Simulation summary

Crystal  Space group  Case  Method  Remark  Result
elemental silicon  Fd-3m, cubic  Si vacancy at the undissociated screw dislocation, Burgers vector 1/2⟨110⟩, line along ⟨110⟩, core structure: glide set, reconstructed with a double period, one defect per 15.4 Å of line  DFT-r2SCAN  not checked against measurements  transition level above the bulk valence band (+1/0, in the bulk) 0.03 eV; transition level above the bulk valence band (0/-1, in the bulk) 0.56 eV; transition level above the bulk valence band (-1/-2, in the bulk) 0.70 eV
indium(III) phosphide  F-43m, cubic  indium on the phosphorus sublattice at the P core of an undissociated 60° perfect dislocation, Burgers vector 1/2⟨110⟩, line along ⟨110⟩, glide plane (111), core structure: glide set, with a 5/7 ring and a single period, one defect per 16.7 Å of line  HSE06 on r²SCAN geometries  not checked against measurements; includes the potential of a charged line, which depends on the cell  transition level above the bulk valence band (+2/+1, at the core) 0.97 eV
gallium(III) arsenide  F-43m, cubic  hydrogen interstitial at the As-core 30-degree Shockley partial, Burgers vector 1/6⟨112⟩, line along ⟨110⟩, glide plane (111), core structure: glide set, with its core atoms paired along the line, one defect per 16.0 Å of line  DFT-r2SCAN  not checked against measurements  transition level above the bulk valence band (+1/-1, in the bulk) 0.70 eV
gallium(III) phosphide  F-43m, cubic  nickel interstitial at the P-core 30-degree Shockley partial, Burgers vector 1/6⟨112⟩, line along ⟨110⟩, glide plane (111), core structure: glide set, with its core atoms paired along the line, one defect per 15.4 Å of line  DFT-r2SCAN  not checked against measurements; includes the potential of a charged line, which depends on the cell  transition level above the bulk valence band (0/-1, at the core) 0.73 eV
carborundum  F-43m, cubic  Si vacancy in the core of the Si-core 90° Lomer dislocation, Burgers vector 1/2⟨110⟩, line along ⟨110⟩, glide plane (001), core structure: 5/7 ring, one defect per 12.3 Å of line  DFT-r2SCAN  not checked against measurements; the crystal between the cell's cores is strongly sheared; a neighbour fills the vacancy at the core or in the bulk  transition level above the bulk valence band (+2/+1, at the core) 0.65 eV; transition level above the bulk valence band (+1/0, at the core) 1.39 eV; transition level above the bulk valence band (+2/+1, in the bulk) 1.03 eV; transition level above the bulk valence band (+1/-1, in the bulk) 1.50 eV
C  Fd-3m  B on C's site at the Frank partial of interstitial type, Burgers vector 1/3⟨111⟩, line along ⟨110⟩, fault plane (111), core structure: 5/7 ring, with every atom fourfold, one defect per 10.1 Å of line  DFT-r2SCAN  not checked against measurements  transition level above the bulk valence band (0/-1, at the core) 0.34 eV
gallium(III) nitride  P6_3mc, hexagonal  arsenic on the nitrogen sublattice at a threading edge dislocation with b = 1/3⟨11-20⟩, Burgers vector 1/3⟨11-20⟩, line along [0001], glide plane (1-100), core structure: 5/7 ring, one defect per 10.4 Å of line  DFT-r2SCAN  not checked against measurements  transition level above the bulk valence band (+2/+1, at the core) 1.18 eV; transition level above the bulk valence band (+1/0, at the core) 1.51 eV; transition level above the bulk valence band (+1/0, in the bulk) 0.07 eV
aluminium nitride  P6_3mc, hexagonal  N vacancy at the a-type threading edge dislocation, Burgers vector 1/3⟨11-20⟩, line along [0001], glide plane (1-100), core structure: 4 ring, one defect per 10.0 Å of line  DFT-r2SCAN  not checked against measurements  transition level above the bulk valence band (+1/0, in the bulk) 3.60 eV; transition level above the bulk valence band (0/-1, in the bulk) 4.27 eV; transition level above the bulk valence band (-1/-2, in the bulk) 4.64 eV